First-principles data

Formula; Symmetry; System; Functional; Remark; Result
Ga dangling bond back-bonded to three N atoms near the interface of Si3N4 on the polar faces of Al0.25Ga0.75N; -; 0.6 Å into the Al0.25Ga0.75N from interface 1, the metal face, (0001), of Al0.25Ga0.75N against Si3N4, total charge 0, reaction: Ga-H + HF → Ga-F + H2; r2SCAN+rVV10; "one path at one site in one model; the bonds that change differ from those named; a doubtful saddle; no saddle lies above both ends; not checked against measurements"; reverse barrier 2.51 eV
gaseous TiCl3(NHMe); -; name: trichloro(methylamido)titanium; CCSD(T)//ωB97X-D3(BJ); not checked against measurements; "vertical ionization energy 9.97 eV; vertical electron affinity 1.50 eV; adiabatic electron affinity 2.01 eV"
amorphous In-Ga-Zn-O (In:Ga:Zn = 2:2:1); -; "H atom (of a hydroxyl; nearest O at 0.976 and 2.23 Å; its O has Ga at 1.96 Å (which has 5 O), In at 2.37 Å (5 O), In at 2.40 Å (6 O)) at interstitial H (charge +1; as a hydroxyl; nearest metals Ga at 2.4 Å, In at 2.6 Å, In at 2.7 Å, In at 3.0 Å and Ga at 3.3 Å)"; DFT-r2SCAN; "such values missed their lab check, which had only other elements; a learned potential made the glass; includes a lasting rearrangement of the glass"; "quadrupole coupling C_Q of ²H 0.266 MHz; field-gradient asymmetry η 0.05"
F on O's site in amorphous In-Ga oxide (In:Ga = 1:2); -; at an O site originally bonded to Ga at 1.81 Å, Ga at 1.86 Å, In at 2.06 Å, Fermi level at the conduction band minimum, against ½F2 and ½O2; DFT-r2SCAN; "a learned potential made the glass; not checked against measurements; one site in one model; the ion has left its site, so it's more like an interstitial near a neutral vacancy"; formation energy (charge -1) 0.64 eV
CuAu-ordered GaAlAs2; #115; Pb_Al, atomically ordered alloy; DFT-HSE06; this method missed its lab check on levels; "zero phonon line (hole capture at charge 0) 1.48 eV; relaxation energy (hole capture at charge 0) 0.22 eV; mean phonon energy (hole capture at charge 0) 26 meV; lower bound on the Huang Rhys factor (hole capture at charge 0) 8.6; classical barrier to nonradiative capture (hole capture at charge 0) 1.81 eV; emission peak if radiative (hole capture at charge 0) 1.26 eV"
tetragonal (P42/nmc) HfO2 co-doped with 3.12 at.% Lu and 3.12 at.% Ta (cation basis); -; cell and ions relaxed to zero stress, single Hf30LuTaO64 SQS cell; DFT-r2SCAN; "the same calculation in r2SCAN+rVV10 missed its lab check; the tetragonal cell is distorted, and is tetragonal only on average; the cell is held, and may deform if free; functionals disagree widely"; "mean static permittivity (at fixed strain) 35.5; lowest principal static permittivity (at fixed strain) 18.8; middle principal static permittivity (at fixed strain) 35.2; highest principal static permittivity (at fixed strain) 52.4"
gas-phase reaction Al(NMe2)(OiPr)2 → Al(NMe2)(OiPr) + OiPr; -; -; r2SCAN-D4//PBE0-D3(BJ); not checked against measurements; bond dissociation enthalpy at 298 K 454.4 kJ/mol
the aqueous equilibrium [Hf(OH)4(H2O)2] + H2NSO3⁻ + H⁺ ⇌ [Hf(H2NSO3)(OH)3(H2O)2] + H2O; -; ligand, in any protonation state: sulfamate; DLPNO-CCSD(T)/CBS//B3LYP-D4 plus ωB97M-V/SMD solvation with no outer waters and a literature proton hydration energy; not checked against measurements, and ωB97M-V/SMD's mean absolute error on binding constants is 8.1 log units; log10 of the equilibrium constant at 25 °C 6.6
silicon (100)-(2×1) with a single hydrogen on each dimer atom; -; "etch step (*O)(*Si)(*SiH)SiH + HCl(g) → (*O)(*Si)SiHCl + *SiH2 (HCl breaking the Si-Si dimer bond; O inserted in one of its back bonds), 1.18 nm^2 surface supercell"; transition-state theory on rev-vdW-DF2//r2SCAN+rVV10; r2SCAN+rVV10 missed its lab check on barriers; "log10 of the rate of crossing the barrier in s⁻¹ (from the gas at 1 Torr, per free site, 25 °C) -15.9; log10 of the rate of crossing the barrier in s⁻¹ (from the gas at 1 Torr, per free site, 250 °C) -7.7; log10 of the rate of crossing the barrier in s⁻¹ (from the gas at 1 Torr, per free site, 600 °C) -3.2; log10 of the rate constant of crossing the barrier in s⁻¹ (from the adsorbed state, 25 °C) -10.8; log10 of the rate constant of crossing the barrier in s⁻¹ (from the adsorbed state, 250 °C) -0.8; log10 of the rate constant of crossing the barrier in s⁻¹ (from the adsorbed state, 600 °C) 4.5"
a-SiC:H with 42 at.% H (modeled as Si40C44H60); -; reaction Si-Si + HF → Si-F + H-Si of one molecule with one Si-Si bond, one site selected for a low-lying transition state, d(Si–Si) = 2.4 Å, attacked Si with 3 C and 1 Si neighbors, leaving Si with 3 C and 1 Si, ∠ at the latter = 96°, 101° and 118° from this bond; r2SCAN+rVV10; "this method missed its lab check on reaction energies; the glass is a bond-switching model"; reaction energy (from the free gas and the empty glass, negative if favourable) -0.95 eV
amorphous HfO2 with 6.7 OH per nm²; -; "reaction [C4H10O3P]* + Ru(tmm)(CO)3 → [C4H10O3P]Ru(tmm)(CO)2* + CO (Ru(tmm)(CO)3 = tricarbonyl(trimethylenemethane)ruthenium) at a full inhibitor layer of butylphosphonic acid (bound by BuPO3H2 + OH* → PC4H10O3* + H2O; 3.3 per nm²), less one molecule per cell,, 1.19 nm² cell"; HSE06-D3(BJ)//r2SCAN+rVV10; "not checked against measurements; one patch of a glass that a learned potential made"; reaction energy (from the separated reactants to the adsorbed products) 0.59 eV
hydroxylated monoclinic ZrO2(-111) surface (4.5 bridging OH/nm²); -; "F atom (in C2F3O2; bonded to C, and to Zr of the surface) of reacted CF3COOH (split into C2F3O2 (on Zr) and H (on O)), surface concentration Γ = 0.75 nm⁻²"; HSE06 ΔSCF on r2SCAN+rVV10 geometries; "its lab check passed, but had no case like this; other products may be lower"; core-level F 1s binding energy (from the vacuum level of the adsorbate-free surface, calibrated to one measured line) 693.18 eV
lone Ru ad-atom on Cu(100); -; -; transition-state theory on RPBE with r2SCAN+rVV10's prefactor; the same calculation in r2SCAN+rVV10 missed its lab check on barriers; "rate per path of hopping in the easiest direction (25 °C) 0.37 s⁻¹; rate per path of hopping in the easiest direction (100 °C) 150 s⁻¹; rate per path of hopping in the easiest direction (250 °C) 150000 s⁻¹; rate per path of hopping in the easiest direction (400 °C) 6.6e+06 s⁻¹"
CoSi2; #225; fluorite lattice, pulled along [100], free to deform laterally and in shear; DFT-r2SCAN; "run without spin, though a magnetic state lies lower at the highest stress; past the first instability in r2SCAN"; "shortest Si-Si distance (among the unstrained crystal's neighbours, at the highest stress) 2.39 Å; longest Si-Si distance (among the unstrained crystal's neighbours, at the highest stress) 4.18 Å; shortest Co-Si distance (among the unstrained crystal's neighbours, at the highest stress) 2.69 Å; longest Co-Si distance (among the unstrained crystal's neighbours, at the highest stress) 2.69 Å"
the gas-phase ion-pair formation e⁻ + EtSH → C2H5⁺ + SH⁻ + e⁻; -; parent molecule: ethanethiol; ωB97M-V//ωB97X-D3(BJ); not checked against measurements; thermochemical threshold energy at 0 K 8.86 eV
a-Al2O3 (7.2 OH/nm²); -; Cl atom (bonded to In, and to Al of the surface) of intact adsorbed InCl3, surface concentration Γ = 0.90 nm⁻²; r2SCAN ΔSCF on r2SCAN+rVV10 geometries; "not checked against measurements; one small patch, and a learned potential made the glass; the surface is metastable, as it has a lower form; a bond of the surface opens"; "core-level Cl 2p3/2 binding-energy shift (relative to Cl bonded to In in gaseous InCl3) -2.34 eV; initial-state part of the Cl 2p3/2 shift (relative to Cl bonded to In in gaseous InCl3) -1.51 eV; final-state (screening) part of the Cl 2p3/2 shift (relative to Cl bonded to In in gaseous InCl3) -0.83 eV"
threefold-coordinated Ga with a dangling bond, bonded to two As and one O, near the interface of Al2O3 on the Ga-terminated GaAs(001) surface; -; 0.8 Å into the GaAs from interface 1, the upper cation-terminated (001) face of GaAs against Al2O3, total charge 0, reaction: Ga• + HF → Ga-F + H; HISS; "one path at one site in one model; the released atom ends up bonded, not free; an end point may not be fully relaxed; not checked against measurements"; "forward barrier 0.05 eV; reverse barrier 1.15 eV; reaction energy (final less initial state) -1.10 eV"
a shorted capacitor of tetragonal (P4mm) PbTiO3 (001) between SrO-ended SrRuO3(001) electrodes; -; 13 cation planes thick, ending in TiO2, cubic perovskite SrRuO3 strained to fit the film, abrupt single-domain model, polarity named as it started, at the interface that the polarization points toward; r2SCAN+rVV10; "not checked against measurements; the film lost most of its polarization as it relaxed"; "areal density of contacts from the film's Ti to the electrode's Sr 26.6 per nm²; shortest length of contacts from the film's Ti to the electrode's Sr 3.37 Å; mean length of contacts from the film's Ti to the electrode's Sr 3.37 Å; areal density of contacts from the film's Pb to the electrode's Sr 6.6 per nm²; shortest length of contacts from the film's Pb to the electrode's Sr 3.94 Å; mean length of contacts from the film's Pb to the electrode's Sr 3.94 Å"
Al0.25Ga0.75N/SiO2 heterostructure formed on the polar surfaces of Al0.25Ga0.75N; -; "N atom (bonded to 1 Al at 1.88 Å and 3 Ga at 1.91 to 2.03 Å; 0.8 Å into the Al0.25Ga0.75N from the interface at the N face (000-1) of Al0.25Ga0.75N) in a stack"; r2SCAN ΔSCF on HSE06 geometries; "atoms' shifts narrowly missed their lab check; one small model of the interface"; core-level N 1s binding-energy shift (relative to the mean line inside the Al0.25Ga0.75N) -0.02 eV
antiparallel bilayer of GaS with its upper layer shifted 5/12 of the cell's long diagonal from AbbA AccA stacking; -; sites lettered from the bottom, anions in capitals, AbbA BaaB is at 1/3; r2SCAN+rVV10; not checked against measurements; "energy relative to AbbA BaaB stacking 7.51 meV per unit cell; interlayer spacing between the facing atomic planes 3.260 Å"
2H-MoS2; -; As_Mo; DFT-HSE06; "a charge may not be stable; this method missed its lab check"; lowest stable charge -2 e
amorphous In-Ga-Zn-O (In:Ga:Zn = 1:1:4); -; "In atom (neighbours O at 2.11, 2.16, 2.19, 2.30, 2.31 and 2.33 Å; nearest metal Zn at 3.01 Å; 4.56 Å from the defect) at an O vacancy (charge +1; the missing O was bonded to 1 Ga and 2 Zn; nearest metals Zn at 1.8 Å, Ga at 1.9 Å, Zn at 2.3 Å, Zn at 3.5 Å and Zn at 3.6 Å)"; HSE06 on r2SCAN geometries; "a learned potential made the glass; this form is never the stable one in HSE06"; "net s spin on the atom (in its PAW sphere) 0.002 electrons; net p spin on the atom (in its PAW sphere) 0.002 electrons; net d spin on the atom (in its PAW sphere) 0.001 electrons"
amorphous In2O3; -; O atom (bonded to 3 In at 2.02 to 2.05 Å), pristine, quenched model 2; r2SCAN with semicore states; "such values missed their lab check; a learned potential made the glass"; quadrupole coupling C_Q of ¹⁷O 5.49 MHz
CH3-terminated amorphous SiO2 (4.1 Si-CH3 nm⁻²); -; "Hf atom (in HfI3; bonded to 3 I, and to O of the surface) of reacted HfI4 (split into HfI3 (on O) and I (on Si)), surface concentration Γ = 0.69 nm⁻²"; r2SCAN+rVV10; "one small patch, and a learned potential made the glass; other products may be lower"; "shortest bond length Hf-I 2.67 Å; longest bond length Hf-I 2.69 Å; bond length Hf-O (to the surface) 1.90 Å; height above the adsorbate-free surface's top heavy atom 1.2 Å"
Ru2Si; #62; N_i; PBEsol + defect scattering theory; not checked against measurements; residual resistivity in the dilute limit (averaged over directions) 28.9 μΩ cm per at.%
an isolated pair of neutral Se and Pd atoms; -; lowest electronic state found, relative to the separate atoms; scalar-relativistic LDA; not checked against measurements; "interaction energy (0.3 Å apart) 9578.6 eV; interaction energy (0.4 Å apart) 4512.4 eV; interaction energy (0.45 Å apart) 3224.9 eV; interaction energy (0.5 Å apart) 2290.8 eV; interaction energy (0.6 Å apart) 1240.3 eV; interaction energy (0.7 Å apart) 730.5 eV"
monoclinic (P21/c) Hf0.5Zr0.5O2 with N on 3.12% of the anion sites and compensating vacancies on 1.56% of the O sites; -; stress-free, one quasi-random Hf16Zr16O61N2 cell; DFT-PBEsol; not checked against measurements; energy relative to the polar Pca21 phase -64.0 meV per formula unit
amorphous In-Ga-Zn-O (In:Ga:Zn = 2:1:1); -; "In atom (bonded to 6 O; 3.87 Å from the defect) at an O vacancy holding two H (charge 0; as two H on metals; the missing O was bonded to 2 Ga and 1 Zn; nearest metals Ga at 1.9 Å, Zn at 1.9 Å, Ga at 2.2 Å, Ga at 2.8 Å and In at 3.6 Å)"; DFT-r2SCAN; "such values missed their lab check, which had only other elements; a learned potential made the glass; includes a lasting rearrangement of the glass; the sign means little, as η is near 1"; "quadrupole coupling C_Q of ¹¹⁵In 138 MHz; field-gradient asymmetry η 0.94"
gaseous CoH(CO)2; -; name: dicarbonylhydridocobalt; ωB97M-V//ωB97X-D3(BJ); "not checked against measurements; spin-contaminated"; "vertical ionization energy 8.44 eV; vertical electron affinity 0.78 eV"
the gas-phase dissociation MoOCl(OH)⁺ → MoOCl + OH⁺; -; -; ωB97M-V//ωB97X-D3(BJ); not checked against measurements; dissociation energy at 0 K 8.81 eV
amorphous In-Ga-Zn-O (In:Ga:Zn = 1:2:1); -; "O atom (bonded to 1 In and 2 Ga; 2.53 Å from the defect) at interstitial H (charge -1; as H on metal; nearest metals Ga at 1.5 Å, Ga at 2.7 Å, In at 2.8 Å, Ga at 3.0 Å and Ga at 3.0 Å)"; HSE06 on r2SCAN geometries; "such values missed their lab check; a learned potential made the glass; usually not the lowest form at this charge; includes a lasting rearrangement of the glass"; quadrupole coupling C_Q of ¹⁷O 6.82 MHz
bare ruthenium(0001); -; "reaction [C6H17N2Si]* + Ti(NMe2)4 → NMe2* + [C6H17N2Si]Ti(NMe2)3* (Ti(NMe2)4 = tetrakis(dimethylamido)titanium) at a full inhibitor layer of bis(dimethylamino)dimethylsilane (bound by SiMe2(NMe2)2 → SiC6H17N2* + ½ H2; 1.9 per nm²), less one molecule per cell,, 1.57 nm² periodic slab, gas held at 10 Pa"; transition-state theory on rev-vdW-DF2//r2SCAN+rVV10; "not checked against measurements; from a constrained structure, not a true saddle; with estimated vibrations"; log10 of the rate constant of the reaction from the adsorbed state in s⁻¹ (250 °C) -15.5